Simulation summary

H-covered InP(001)-2×2, neutral Mg atom on In's site, one H on each dimer, 1.39 nm² cell by r2SCAN+rVV10 (remark: a carrier lies partly on the slab's underside) -> average bond length between Mg in the second atomic layer and its host neighbors 2.59 Å, mean length of the Mg atom's bonds to the host (in the fourth atomic layer) 2.57 Å, average bond length between a Mg atom in the sixth atomic layer and its host neighbors 2.52 Å, mean length of the Mg atom's bonds to the host (in the eighth atomic layer) 2.53 Å, mean length of the Mg atom's bonds to the host (in the tenth atomic layer) 2.52 Å
amorphous oxide with a metal composition of In:Ga:Zn = 10:1:1, O atom (bonded to 4 In; 2.77 Å from the defect) at an O vacancy (charge +2; the missing O was bonded to 3 In; nearest metals In at 1.7 Å, In at 2.3 Å, In at 2.4 Å, In at 3.1 Å and In at 3.3 Å) by r2SCAN (remark: such values missed their lab check; a learned potential made the glass; includes a lasting rearrangement of the glass) -> C_Q(¹⁷O) -2.51 MHz, electric field gradient asymmetry parameter 0.28